formula & space group & case & functional & result \\
\hline
yttrium diselenide & Immm & - & revTPSS & enthalpy of formation -1.69 eV atom⁻¹ \\
ordered ScTa0.5Nb0.5N2 & R3m & m/n superlattice, m = 2, n = 2 & HSE06 & average volume per atom 10.8 Å3/atom \\
Ni3GeTe2 & - & 2D slab, two monolayers in the same orientation, tellurium above germanium & r²SCAN+D3(BJ) & cell parameter a 3.898 Å; average nearest-neighbor distance 2.459 Å; thickness between the outermost atoms 13.40 Å; spacing d between monolayer centers in the bilayer 8.250 Å \\
Pt2Rh2CuAl3 & Pmm2 & m/n superlattice, m = 2, n = 2 & MACE-MPA-0 (machine-learned potential) & average volume per atom 13.9 Å3/atom \\
Ge & P43212 & - & HSE06 & calculated bandgap energy 0.99 eV \\
AlSbGa2Se4Te2 & R3m & 1 + 1 superlattice & rev-vdW-DF2 & average volume per atom 26.9 Å3/atom \\
RuAl2 & Pnma & - & PBEsol & enthalpy of formation -0.60 eV atom⁻¹ \\
TaRuSi & P-6m2 & - & r²SCAN & mass density 11.66 g/cc; average nearest-neighbor distance 2.554 Å; cell parameter a 4.191 Å; unit cell dimension c 2.902 Å; mean interatomic distance between tantalum and its 14 nearest neighbouring atoms 2.833 Å \\